Computed values

crystal	case	theory	remark	result
melt-quenched amorphous InGaZnO$_{4}$ (quench rate 3 K/ps)	H atom (neighbours Zn at 1.81 Å (which has 4 O), Zn at 1.94 Å (4 O); nearest O at 2.32 and 2.58 Å) with the most spin in its sphere at interstitial H (charge 0; as H on metal; nearest metals Zn at 1.8 Å, Zn at 1.9 Å, Ga at 2.5 Å, Zn at 2.8 Å and Ga at 3.2 Å)	HSE06 on r2SCAN geometries	a learned potential made the glass; the structure isn't a minimum in HSE06; this form is never the stable one in HSE06	site-projected s spin magnetisation (PAW sphere) 0.229 electrons
amorphous Ga-Zn-O with Ga:Zn = 1:5	Zn atom (neighbours O at 1.93, 2.05, 2.12 and 2.13 Å; H at 1.70 Å; nearest metal Zn at 3.04 Å; 1.7 Å from the defect) at interstitial H (charge 0; as H on metal; nearest metals Zn at 1.7 Å, Zn at 1.7 Å, Ga at 2.9 Å, Zn at 3.0 Å and Zn at 3.1 Å)	r²SCAN	a learned potential made the glass; the structure isn't a minimum in HSE06; this form is never the stable one in HSE06	site-projected s spin magnetisation (PAW sphere) -0.008 electrons; p spin population ρ$_{p}$ inside the atom's PAW sphere -0.010 electrons; local d spin magnetization in the PAW sphere 0.095 electrons
amorphous Ga-Zn-O with Ga:Zn = 5:1	Zn atom (neighbours O at 1.96, 1.97, 1.98 and 2.06 Å; H at 1.85 Å; nearest metal Ga at 2.96 Å; 1.85 Å from the defect) at an O vacancy holding one H (charge 0; as H on metal; the missing O was bonded to 2 Ga and 1 Zn; nearest metals Ga at 1.6 Å, Ga at 1.8 Å, Zn at 2.2 Å, Ga at 2.9 Å and Ga at 3.1 Å)	HSE06 on r2SCAN geometries	a learned potential made the glass; it may ionize in a larger cell; this form is never the stable one in HSE06	site-projected s spin magnetisation (PAW sphere) 0.007 electrons; p spin population ρ$_{p}$ inside the atom's PAW sphere 0.007 electrons; local d spin magnetization in the PAW sphere 0.006 electrons
amorphous In-Ga-Zn oxide (In:Ga:Zn = 1:1:2)	Zn atom (neighbours O at 1.90, 1.92, 1.94 and 2.05 Å; nearest metal Zn at 3.01 Å; 5.85 Å from the defect) at interstitial H (charge 0; as H on metal; nearest metals Zn at 1.7 Å, In at 1.8 Å, Zn at 2.7 Å, Ga at 3.3 Å and In at 3.4 Å)	r²SCAN	a learned potential made the glass; the structure isn't a minimum in HSE06; this form is never the stable one in HSE06	site-projected s spin magnetisation (PAW sphere) -0.004 electrons; p spin population ρ$_{p}$ inside the atom's PAW sphere 0.001 electrons; local d spin magnetization in the PAW sphere 0.028 electrons
amorphous In-Ga-O with In:Ga = 1:5	In atom (neighbours O at 2.09, 2.15, 2.33 and 2.44 Å; nearest metal Ga at 2.85 Å; 3.11 Å from the defect) with the most spin in its sphere at an O vacancy holding one H (charge 0; as H on metal; the missing O was bonded to 3 Ga; nearest metals Ga at 1.7 Å, Ga at 1.9 Å, Ga at 2.2 Å, In at 3.1 Å and Ga at 3.4 Å)	HSE06 on r2SCAN geometries	a learned potential made the glass; this form is never the stable one in HSE06	site-projected s spin magnetisation (PAW sphere) 0.233 electrons; p spin population ρ$_{p}$ inside the atom's PAW sphere 0.070 electrons; local d spin magnetization in the PAW sphere 0.004 electrons
amorphous In-Ga oxide (In:Ga = 1:1)	In atom (neighbours O at 2.09, 2.18, 2.19, 2.21, 2.22 and 2.42 Å; nearest metal Ga at 3.15 Å; 4.11 Å from the defect) at an O vacancy holding one H (charge 0; as H on metal; the missing O was bonded to 2 In and 1 Ga; nearest metals Ga at 1.8 Å, In at 2.3 Å, In at 2.6 Å, In at 3.7 Å and In at 3.7 Å)	r²SCAN	a learned potential made the glass; it may ionize in a larger cell; this form is never the stable one in HSE06	site-projected s spin magnetisation (PAW sphere) 0.005 electrons; p spin population ρ$_{p}$ inside the atom's PAW sphere 0.002 electrons; local d spin magnetization in the PAW sphere 0.000 electrons
amorphous In-Zn-O with In:Zn = 1:2	O atom (neighbours Zn at 1.99 Å (which has 4 O), Zn at 1.99 Å (4 O), Zn at 1.99 Å (4 O), In at 2.28 Å (6 O); H at 2.17 Å; 2.17 Å from the defect) at interstitial H (charge 0; as H on metal; nearest metals Zn at 1.7 Å, In at 2.0 Å, Zn at 2.3 Å, In at 2.8 Å and In at 2.9 Å)	r²SCAN	a learned potential made the glass; the structure isn't a minimum in HSE06; this form is never the stable one in HSE06	site-projected s spin magnetisation (PAW sphere) 0.005 electrons; p spin population ρ$_{p}$ inside the atom's PAW sphere 0.142 electrons
amorphous In-Ga-Zn-O (In:Ga:Zn = 1:4:1)	O atom (neighbours Ga at 1.87 Å (which has 3 O), Ga at 1.89 Å (4 O), In at 2.21 Å (5 O); 2.8 Å from the defect) at an O vacancy (charge +1; the missing O was bonded to 3 Ga; nearest metals Ga at 1.7 Å, Ga at 2.1 Å, Ga at 2.4 Å, Ga at 3.4 Å and In at 3.6 Å)	r²SCAN	a learned potential made the glass; this form is never the stable one in HSE06	site-projected s spin magnetisation (PAW sphere) 0.005 electrons; p spin population ρ$_{p}$ inside the atom's PAW sphere 0.032 electrons
amorphous In-Ga-Zn oxide (In:Ga:Zn = 2:1:2)	In atom (neighbours O at 2.07, 2.07, 2.09, 2.21 and 2.41 Å; nearest metal Zn at 2.89 Å; 4.46 Å from the defect) at an O vacancy (charge +1; the missing O was bonded to 1 In and 3 Zn; nearest metals Zn at 1.6 Å, Zn at 1.9 Å, In at 2.5 Å, Zn at 3.2 Å and Zn at 3.5 Å)	r²SCAN	a learned potential made the glass; this form is never the stable one in HSE06	site-projected s spin magnetisation (PAW sphere) 0.003 electrons; p spin population ρ$_{p}$ inside the atom's PAW sphere 0.001 electrons; local d spin magnetization in the PAW sphere 0.000 electrons
amorphous In-Ga-Zn oxide (In:Ga:Zn = 1:2:1)	O atom (neighbours Ga at 1.86 Å (which has 3 O), Ga at 1.97 Å (5 O), In at 2.13 Å (5 O); 2.78 Å from the defect) at an O vacancy (charge +1; the missing O was bonded to 2 Ga and 1 Zn; nearest metals Zn at 1.8 Å, Ga at 1.8 Å, Ga at 2.9 Å, Ga at 3.2 Å and Ga at 3.2 Å)	r²SCAN	a learned potential made the glass; this form is never the stable one in HSE06	site-projected s spin magnetisation (PAW sphere) 0.004 electrons; p spin population ρ$_{p}$ inside the atom's PAW sphere 0.040 electrons
amorphous In-Ga-Zn oxide (In:Ga:Zn = 3:2:1)	In atom (neighbours O at 2.02, 2.10, 2.10 and 2.16 Å; nearest metal In at 3.34 Å; 4.11 Å from the defect) at an O vacancy (charge +1; the missing O was bonded to 3 In and 1 Ga; nearest metals In at 1.6 Å, Ga at 2.0 Å, In at 2.5 Å, In at 2.7 Å and Zn at 3.3 Å)	LAK on r2SCAN geometries	a learned potential made the glass; it may ionize in a larger cell; this form is never the stable one in HSE06	site-projected s spin magnetisation (PAW sphere) 0.015 electrons; p spin population ρ$_{p}$ inside the atom's PAW sphere 0.002 electrons; local d spin magnetization in the PAW sphere 0.000 electrons
amorphous In-Ga-Zn-O (In:Ga:Zn = 1:3:6)	Zn atom (neighbours O at 1.89, 1.93, 2.01 and 2.01 Å; nearest metal Ga at 2.81 Å; 4.57 Å from the defect) at an O vacancy (charge +1; the missing O was bonded to 2 Ga and 1 Zn; nearest metals Ga at 1.7 Å, Ga at 1.8 Å, Zn at 2.6 Å, Zn at 3.2 Å and Ga at 3.3 Å)	HSE06 on r2SCAN geometries	a learned potential made the glass; this form is never the stable one in HSE06	site-projected s spin magnetisation (PAW sphere) 0.001 electrons; p spin population ρ$_{p}$ inside the atom's PAW sphere 0.002 electrons; local d spin magnetization in the PAW sphere 0.001 electrons